DFT results

Q: What does r²SCAN+rVV10 give for HfO$_{2}$ (monoclinic, P21/c) (epitaxially strained to the (011) plane of the polar phase at 0% biaxial strain, in its own lowest-energy orientation)?
A: The effective number of nearest neighbors of Hf is 6.3, the average bond distance of Hf to its bonded neighbors is 2.134 angstrom, the effective number of nearest neighbors of O is 3.2 and the average bond distance of O to its bonded neighbors is 2.137 angstrom.